Calculated properties

Calculations on hexagonal SrAuP in #194 with HSE06 with spin-orbit coupling yield a magnitude of the HSE06 energy of the closest Weyl/Dirac node relative to the Fermi level of 0.09 eV, a momentum-space separation Δk of the Weyl nodes nearest the Fermi energy from HSE06 of 0.00 Å⁻¹, a min. E_g on a sphere around the nearest Weyl/Dirac node (HSE06) of 0.036 eV and a log10 conduction-band electron density (cm⁻³, HSE06, T = 300 K) of 18.6.